DFT results

## polar orthorhombic HfO2 (space group Pca2_1) with 3.12% of the cations replaced by Al and 3.12% by Ta, fully relaxed, one Hf30AlTaO64 SQS, uniform switching through the tetragonal P4_2/nmc structure
r2SCAN+rVV10 results
remark: the tetragonal structure is distorted
mean anion displacement relative to the cations: 0.547 angstrom
effective charge per anion over the polarisation reversal path: -1.95 e

## reaction of Ga(CH3)3 with H2O2 to form Ga(CH3)2(OOH) and CH4 in the gas phase
transition-state theory with Eckart tunneling on CCSD(T)//ωB97X-D3(BJ) results
remark: the same calculation in ωB97M-V missed its lab check on rates; its basis overbinds saddles with such heavy atoms, so the barrier is probably too low
base-10 logarithm of the limiting high-pressure rate constant k∞ in cm³ molecule⁻¹ s⁻¹ at 100 °C: -18.8
base-10 logarithm of the limiting high-pressure rate constant k∞ in cm³ molecule⁻¹ s⁻¹ at 200 °C: -17.8
base-10 logarithm of the limiting high-pressure rate constant k∞ in cm³ molecule⁻¹ s⁻¹ at 300 °C: -17.1
base-10 logarithm of the limiting high-pressure rate constant k∞ in cm³ molecule⁻¹ s⁻¹ at 400 °C: -16.5

## Mo(110), with half a layer of O in threefold hollows (2×1), surface Mo atom (bonded to O, H and 10 Mo; 1.2 Å below the adsorbate-free surface's top heavy atom) beside reacted Ta(NMe2)5 (split into C8H24N4Ta (on Mo and O) and C2H6N (on Mo)), coverage 0.89 per nm²
RPBE ΔSCF on r2SCAN+rVV10 geometries results
remark: its lab check passed, but had no case like this; other products may be lower
binding energy Eb of the molybdenum 3d5/2 level with respect to the Fermi energy after calibration to one experimental line: 227.87 eV
binding energy offset of the molybdenum 3d5/2 photoemission peak from the substrate's own peak: -0.03 eV

## gaseous NiCl2, name: nickel dichloride
r2SCAN-D4//ωB97X-D3(BJ) results
remark: not checked against measurements
first vertical ionization energy: 10.76 eV
electron affinity (vertical): 2.64 eV
adiabatic electron affinity Eea: 2.64 eV
anion VDE: 2.81 eV